Formula & Symmetry & Theory & Remark & Result \\
\hline
CsEr2Ag3Te5 & Cmcm & HSE & 4f levels left out & computed least direct gap 1.78 eV; computed band gap with spin-orbit coupling 1.48 eV; computed least direct gap with spin-orbit coupling 1.59 eV \\
C3H7N11O2 & Cc & HSE & - & computed least direct gap 2.35 eV; computed band gap with spin-orbit coupling 2.25 eV \\